Computed values

| formula | case | theory | remark | nearest-neighbor Ti-Ir distance (shortest) [Å] | net Bader charge of the Ti solute atom [e] | Δδn (normal expansion, relative to clean GB) [Å] |
|---|---|---|---|---|---|---|
| Ti impurity in a Σ3 [1-10](112) symmetric tilt boundary of FCC Ir | occupying Ir lattice sites, 2.76 solutes per nm² | DFT (r2SCAN) | the solute's site lies off the boundary plane | 2.67 | 1.62 | 0.00 |